DFT results

At the DFT-PBEsol level, SnGe2O6 (C222) (lattice parameters set to SnSi2O6 values) (remark: doubtful) shows an orientationally averaged effective hole mass (harmonic average) of 3.200 m₀.
According to r2SCAN+D3(BJ), AuBiBr4 (Cmmm) (remark: doubtful) has an orientationally averaged effective hole mass (harmonic average) of 0.997 m₀.